Computed values

Zr6Al2P (P-62m) | MS-B86bl (remark: doubtful: it includes the strain energy of another functional's geometry) | E_f: -0.6 eV/atom
Ti4C3S (P63/mmc) | HSE06 | E_f: -1.2 eV/atom
Cu4SnPb7 (P-43m) | r2SCAN | E_f: 0.2 eV/atom
Sr3CaS4 (P4/mmm) | r2SCAN+D3(BJ)-ATM | E_f: -2.5 eV/atom
orthorhombic gadolinium orthochromite | HSE06 (remark: not the ground state; doubtful: it includes the strain energy of another functional's geometry) | E_f: -3.0 eV/atom
Li2TlICl2 (I-42m) | HSE06 | E_f: -1.5 eV/atom
Ba2WO5 (Pnma) | r2SCAN (remark: doubtful: it includes the strain energy of another functional's geometry) | E_f: -3.0 eV/atom
Ti5NbTa2C6 (Amm2) | r2SCAN+SOC (remark: doubtful: it includes the strain energy of another functional's geometry) | E_f: -0.9 eV/atom
NaAg3ZrSeS3 (R3m) | MACE-MPA-0 (machine-learned potential) | E_f: -0.7 eV/atom
MnCu4In (P63mc) | HSE06 (remark: doubtful: it includes the strain energy of another functional's geometry) | E_f: -0.1 eV/atom
Y2CoZn (P4/mmm) | r2SCAN (remark: doubtful: it includes the strain energy of another functional's geometry) | E_f: -0.3 eV/atom
Ta2GaC (R3m) | r2SCAN | E_f: -0.6 eV/atom
PbAl2SnO6 (Amm2) | r2SCAN | E_f: -2.3 eV/atom
Hf2TiSnS6Se2 (Cm) | r2SCAN+D3(BJ) | E_f: -1.4 eV/atom
BiTeS (C2/m) | HSE06 (remark: doubtful: it includes the strain energy of another functional's geometry) | E_f: -0.2 eV/atom
Cu3AgTiTe4 (I222) | r2SCAN | E_f: -0.3 eV/atom
Cd3Sn2PbAs3Sb3 (Cm) | HSE06 | E_f: -0.1 eV/atom
W2Pt6CuAg3 (I4mm) | OFR2 (remark: doubtful: it includes the strain energy of another functional's geometry) | E_f: -0.1 eV/atom
Au2CuAgIn4Te8 (Amm2) | PBEsol | E_f: -0.2 eV/atom
Sr3Bi2O (Cmcm) | SevenNet-0 (machine-learned potential) | E_f: -1.5 eV/atom
Ta8Ru (I4/mmm) | r2SCAN+SOC (remark: doubtful: it includes the strain energy of another functional's geometry) | E_f: -0.1 eV/atom
BiGaSe3 (P21/m) | HSE06 | E_f: -0.5 eV/atom
SrPb4Se5 (Immm) | HSE06 | E_f: -0.9 eV/atom
BaAs3 (C2/m) | PBEsol | E_f: -0.6 eV/atom
ordered YSc3Al0.5Ga0.5N5 (C2) | HSE06 | E_f: -1.7 eV/atom
CoPt2Cu (P4/mmm) | PBEsol | E_f: -0.1 eV/atom
ordered InP0.5As0.5 (P-6m2) | PBEsol | E_f: 0.0 eV/atom
Ir4Pt4Cu5Ni (P1) | PBEsol | E_f: 0.0 eV/atom
Ag2IrF6 (P-31m) | LDA (remark: doubtful: it relaxed to a cell whose proportions differ from the given one's by over 8%) | E_f: -1.4 eV/atom
RuPb2 (I4/mcm) | BLYP | E_f: 0.3 eV/atom
iridium diboride (Pmmn) | rVV10 (remark: doubtful: it includes the strain energy of another functional's geometry) | E_f: 0.0 eV/atom
MnIr2Ni6 (P-1) | PET-OMat-S (machine-learned potential) (remark: not the ground state) | E_f: 0.0 eV/atom